At the rev-vdW-DF2 level, the band of the rock of CH3 bonded to Si (the higher in wavenumber of 2 such; 2 modes per cell) at the reacting site after the step N-H* + SiMe2(NMe2)2 → N-SiMe2(NMe2)* + HNMe2 on β-Si₃N₄(0001) surface terminated with 6.0 NH₂ and 6.0 NH per nm² (1.5 nm² cell) (remark: such values missed their lab check in r2SCAN+rVV10; the product may have lower forms) shows a mean harmonic wavenumber weighted by IR intensity of 827 cm-1.
According to DFT (PBEsol), the band of the Si-O stretch of O bonded to two Hf and Si (mixed with the skeletal bend at Si bonded to three C and O; one mode per cell) at the reacting site after the step SiMe3Cl → SiMe3* + Cl* on bare (-111) surface of monoclinic HfO₂ (1.3 nm² cell) (remark: such values missed their lab check in r2SCAN+rVV10; the product may have lower forms) has a wave number (harmonic) of 847 cm-1.
At the r2SCAN+rVV10 level, the band of the skeletal bend at CH bonded to two C and Hf (the lower in wavenumber of 2 such; 4 modes per cell) at the reacting site after the step O-Hf(C5H5)2Cl* + H2O → O-Hf(C5H5)2(OH)* + HCl (earlier: HfCp2Cl2 binds at O-H and loses Cl as HCl) on alpha-cristobalite SiO₂ (101) surface carrying 4.9 × 10¹⁴ single silanols/cm² (1.6 nm² cell) (remark: such values missed their lab check in r2SCAN+rVV10; the product may have lower forms) shows a mean harmonic wavenumber weighted by IR intensity of 636 cm-1 and a harmonic wavenumber after deuteration (H → D) of 562 cm-1.
According to DFT (PBEsol), the band of the rock of CH3 bonded to C (mixed with the wag of CH2 bonded to C and Zn; the 2nd highest in wavenumber of 3 such; one mode per cell) at the reacting site before the step ZnEt* → Zn* + Et* (earlier: ZnEt2 dissociates at its bond to Et) on clean (111) surface of iridium (1.0 nm² cell) (remark: such values missed their lab check in r2SCAN+rVV10) has a wave number (harmonic) of 1094 cm-1.
According to HSE06 at r2SCAN's lattice, Be on In's site next to P on In's site in zinc-blende InP (F-43m) (charge +1, Cs symmetry, local vibrational mode: the 3rd highest of 14 found about its light atoms) (remark: further local modes may be missing; the cell may be too small) has a harmonic vibrational frequency (64-site supercell, single k-point) of 397 cm-1.
At the r2SCAN meta-GGA level, the N_O–La_Hf pair in ordered Hf₀.₅Zr₀.₅O₂ (Pc, #7) (polar orthorhombic phase, Hf and Zr in alternate (001) planes, charge 0, at a 4-fold site of O, C1 symmetry, local vibrational mode: the only one, mainly a stretch of O-N) (remark: its lab check passed, but had no case like this; may lie within the host's longitudinal optical band) shows a wave number within the harmonic approximation of 813 cm-1, a harmonic frequency ω with nitrogen-15 substituted for the defect's nitrogen-14 atom of 801 cm-1 and a harmonic LVM frequency with one ¹⁶O located 1.52 Å from the defect N replaced by ¹⁸O of 795 cm-1.
At the PBEsol at r2SCAN's lattice level, the Hᵢ–Na_Mg pair in MgO (magnesium monoxide) (charge 0, Cs symmetry, local vibrational mode: the highest of 3, mainly a stretch of O-H) shows a wave number within the harmonic approximation of 3394 cm-1.
At the HSE06 hybrid DFT level, the V_Se–N_Se pair in 2H-tungsten(IV) selenide (P6₃/mmc, #194) (2H polytype, at the measured lattice, charge +1, C3v symmetry, local vibrational mode: the highest of 2, 2-fold degenerate) shows a wave number within the harmonic approximation of 733 cm-1.
According to r2SCAN meta-GGA, the Li_Ga–In_Ga pair in GaN (gallium mononitride) (charge -2, Cs symmetry, local vibrational mode: the 5th highest of 9, in a phonon gap) (remark: its lab check passed, but had no case like this) has a wave number within the harmonic approximation of 511 cm-1.
According to rev-vdW-DF2, the band of the C-C stretch of CH2 bonded to C and two Mo (mixed with the wag of CH2 bonded to C and two Mo; one mode per cell) at the reacting site after the step Et* → CH2=CH2* + H* (earlier: Et is adsorbed alone) on clean (110) surface of molybdenum (1.1 nm² cell) (remark: such values missed their lab check in r2SCAN+rVV10; the product may have lower forms) has a wave number (harmonic) of 940 cm-1.
According to DFT (PBEsol), the band of the Al-C stretch of CH3 bonded to Al (mixed with the rock of CH3 bonded to Al; one mode per cell) at the reacting site after the step AlMe3 → AlMe2* + Me* on Ru(0001) with 0.25 ML of O in hcp hollows, (2×2) (1.0 nm² cell) (remark: such values missed their lab check in r2SCAN+rVV10; the product may have lower forms) has a wave number (harmonic) of 655 cm-1.
According to RPBE at r2SCAN's lattice, Ag on Zn's site next to interstitial Li in wurtzite ZnO (P63mc) (charge 0, Cs symmetry, local vibrational mode: the 3rd highest of 6, in a phonon gap) (remark: its lab check passed, but had no case like this) has a wave number within the harmonic approximation of 361 cm-1.
According to RPBE at r2SCAN's lattice, Si on La's site in hexagonal La2O3 (P-3m1) (charge +1, nearly C3v symmetry, local vibrational mode: the 2nd highest of 3, mostly of atoms other than the defect's Si) (remark: its lab check passed, but had no case like this) has a wave number within the harmonic approximation of 774 cm-1.
At the rev-vdW-DF2 level, the band of the bend of OH bonded to Ga (the higher in wavenumber of 2 such; one mode per cell) at the reacting site before the step O-HfCl3* + H2O → O-HfCl2(OH)* + HCl (earlier: HfCl4 binds at O-H and loses Cl as HCl) on amorphous InGaZnO₄ surface carrying 6.9 × 10¹⁴ OH/cm² (1.2 nm² cell) (remark: such values missed their lab check in r2SCAN+rVV10; one small patch, and a learned potential made the glass; other bonds also changed, which the equation doesn't show) shows a wave number (harmonic) of 994 cm-1.
At the RPBE level, the Re_Mo–N_S pair in molybdenite (molybdenum(IV) sulfide) (P6₃/mmc, #194) (2H polytype, at the measured lattice, charge 0, Cs symmetry, local vibrational mode: the 3rd highest of 4) shows a wave number within the harmonic approximation of 530 cm-1.
At the r2SCAN meta-GGA level, the V_C–Si_C pair in 4H-carborundum (4H polytype, charge +1, C1 symmetry, local vibrational mode: the 2nd highest of 2, in a phonon gap) (remark: its lab check passed, but had no case like this) shows a wave number within the harmonic approximation of 648 cm-1.